DLPNO-CCSD(T)/CBS//B3LYP-D4 plus ωB97M-V/SMD solvation with no outer waters gives the anation of aqueous [YCl(H2O)7]²⁺ by Cl⁻ yielding [YCl2(H2O)6]⁺ + H2O (remark: the same calculation in ωB97M-V/SMD missed its lab check; the method's mean absolute error on like measurements is 9.5 log units) a log stability constant (log₁₀ K) at 25 °C of 6.2. r²SCAN+rVV10 gives Sn-doped tetragonal PbTiO3 (Sn on the Ti site at a head-to-tail 90° (101) domain wall) (charge state 0, defect at fractional coordinates (0.5, 0.5, 0.5) of the nonpolar parent cell, one defect per 89 Å² of domain wall) a min. Sn bond length (most stable DW site) of 2.01 Å, a net Bader charge of Sn at its preferred position at the wall of 2.60 e, a smallest Sn bond length, lower-energy domain of 1.99 Å and a Bader partial charge of the tin atom in its preferred domain of 2.58 e. r²SCAN+rVV10 gives calcium- and zirconium-codoped wurtzite AlN, with 8.33% and 8.33% of cation sites occupied, respectively ((0001) film, ε_xx = ε_yy = +1%, single SQS cell (Al40Ca4Zr4N48)) a density of 3.464 g cm⁻³, an ω_eff,⊥ of the polar phonons (⊥ c) of 598 cm^-1 and an effective polar phonon frequency along c of 522 cm^-1. r²SCAN+rVV10//rev-vdW-DF2 gives the reaction CNH* → NH* + C* on Si-terminated C54-TiSi2(111) (remark: not checked against measurements; the surface itself rearranges) a ΔE of reaction with adsorbates at infinite separation of -1.14 eV.